DFT results

According to GGA-PBEsol, Ti₃V₂CrN₆ [C2/m, No. 12] has a TiCrN₂–TiVN₂ mixing energy (R3̄m endmembers as reference) of 10.05 meV atom⁻¹, a Poisson's ratio (Voigt–Reuss–Hill average) of 0.247, a longitudinal sound speed in the polycrystalline material of 9.674 km s⁻¹, a shear sound speed (polycrystalline) of 5.604 km s⁻¹ and an elastic-constant Debye temperature TD of 895.7 K.